First-principles data

Compound  Case  Method  Remark  Distance from the attacked Si to the leaving F [Å]  Distance from the attacked Si to the molecule's attacking H [Å]  Distance from the molecule's attacking H to the transferred H [Å]  Distance from the leaving F to the transferred H [Å]
fluorine-doped silicate glass (SiOF) with 7 at% F (Si36F8O68 supercell)  reaction Si-F + H2 → Si-H + HF of one molecule with one Si-F bond, at one 1.58 Å bond picked as typical, with the attacked Si bonded to F at 1.58, O at 1.61, O at 1.61 and O at 1.61 Å, and the leaving F to 1 Si, with the molecule beside it, before it reacts  r2SCAN+rVV10  the glass is a bond-switching model  1.58  3.77  0.75  3.43